DFT results

compound; case; theory; remark; bond dissociation energy at 0 K [eV]
dissociation of gaseous BiH into Bi and H atoms; -; PBE0-D3(BJ)//ωB97X-D3(BJ); not checked against measurements; 2.18
gas-phase dissociation GaCl2(NHtBu) → GaCl2 + NHtBu; -; ωB97M-V//ωB97X-D3(BJ); not checked against measurements; 3.45
the gas-phase dissociation OsF3 → OsF2 + F; -; ωB97M-V//ωB97X-D3(BJ); not checked against measurements; 3.80
the gas-phase dissociation InH(OMe) → In(OMe) + H; -; r2SCAN-D4//ωB97X-D3(BJ); not checked against measurements; 1.01
dissociation of gaseous FeH into Fe and H atoms; -; CCSD(T)//ωB97X-D3(BJ); "not checked against measurements; spin-contaminated"; 1.77
gas-phase dissociation InMe2(CF3) → InMe(CF3) + CH3; -; PBE0-D3(BJ)//ωB97X-D3(BJ); not checked against measurements; 2.61
gas-phase dissociation AlCl3(NCMe) → AlCl3 + MeCN; NCMe: acetonitrile; CCSD(T)//ωB97X-D3(BJ); not checked against measurements; 1.22
gas-phase dissociation Zn(CH2tBu)Cl → Zn(CH2tBu) + Cl; -; PBE0-D3(BJ)//ωB97X-D3(BJ); not checked against measurements; 4.61
unimolecular gas-phase decomposition of W(C6H6) to W + C6H6; -; CCSD(T)//ωB97X-D3(BJ); "not checked against measurements; some of this molecule's thresholds have a large triples correction; a ground state's spin is unsure"; 2.14
gas-phase dissociation NHtBu → (CH3)2CNH + CH3; parent molecule: tert-butylaminyl radical; B2GP-PLYP-D3(BJ)//ωB97X-D3(BJ); not checked against measurements; 0.52
the gas-phase dissociation Ti(C5Me5)(OMe)2 → Ti(OMe)2 + C5Me5; -; B2GP-PLYP-D3(BJ)//ωB97X-D3(BJ); not checked against measurements; 4.03
loss of OH from AcOH to give CH3CO in the gas phase; parent molecule: acetic acid; CCSD(T)//ωB97X-D3(BJ); not checked against measurements; 4.63